Calculated properties

| Crystal | Space group | Functional | Mean energy of a set of vacancies [eV] |
|---|---|---|---|
| Zr3NiSi3 | Cmcm | r2SCAN meta-GGA | 2.47 |
| Ti₄TaGe₃ (titanium tantalum germanide) | I4/mcm, No. 140 | r2SCAN meta-GGA | 2.08 |
| G-phase Ni₁₆Nb₆Si₇ | - | r2SCAN meta-GGA | 1.68 |
| Zr3Fe5Al | P63/mmc | r2SCAN meta-GGA | 2.60 |